Computed values

| Compound | Space group | Theory | Remark | Energy of mixing from Ta2Se8I and Nb2Se8I in the I422 structure [meV/atom] |
|---|---|---|---|---|
| TaNb3Se16I2 | I222 | PBE | doubtful: it includes the strain energy of another functional's geometry | -0.893 |
| NbTaSe8I | I422 | r2SCAN | doubtful: it includes the strain energy of another functional's geometry | 0.059 |